DFT results

La6Sn2CO (Fm-3m) by r2SCAN meta-GGA → mean La Bader volume 25.0 Å³, mean Sn Bader volume 45.8 Å³, mean C Bader volume 16.8 Å³, mean O Bader volume 13.2 Å³